an isolated pair of neutral P and Co atoms, lowest electronic state found, relative to the separate atoms by scalar-relativistic LDA (remark: not checked against measurements) -> interaction energy at a separation of 0.2 Å 7721.2 eV, interaction energy at a separation of 0.25 Å 4888.3 eV, interaction energy at a separation of 0.3 Å 3188.8 eV, interaction energy at a separation of 0.35 Å 2161.4 eV, interaction energy at a separation of 0.4 Å 1504.3 eV, interaction energy at a separation of 0.45 Å 1075.3 eV